DFT results

Formula, Space group, System, Method, Remark, Ionization potential [eV]
In2S3, Cm, "sheet, 1 layer", TPSS, doubtful, 6.63
strontium nickel fluoride SrNiF₄, -, "(010)-oriented slab, roughly 7 angstroms thick, using the ordered phase's crystallographic axes, outermost fluorine atoms replaced by bromine", PBEsol, -, 6.47